Task: estimate the HSE06 result for antiperovskite Mn3InN [Pm-3m].
Answer: average volume per atom 15.8 Å3/atom

Task: estimate the r²SCAN result for Ca2AgCuS4 [C2/m, monoclinic].
Answer: average volume per atom 21.0 Å3/atom